Calculations on the (110) face of VMo (space group Pm3̄m) (8.6 Å film) with PBEsol yield a DOS near E_F (about ±0.2 eV) of 0.951 states/eV per atom.

Calculations on Mg₃Pd₂AuGa₃ (space group P6̄2m) with r2SCAN (remark: doubtful) yield a DOS near E_F (about ±0.4 eV) of 0.287 states/eV per atom.

With AM05, we obtain for a neutral nickel antisite on the niobium site (NiNb) (14-fold site) in Nb₃Ni₂ (space group I4/mmm) (25-atom cell) a DOS near E_F (about ±0.4 eV) of 1.036 states/eV per atom.

With r2SCAN, we obtain for Zr₂VS₄Te₂ (space group Cm) a DOS near E_F (about ±0.4 eV) of 0.358 states/eV per atom, a spin polarisation near the Fermi level of 60.23 % and a largest single-site spin moment (m_max) of 1.509 μB.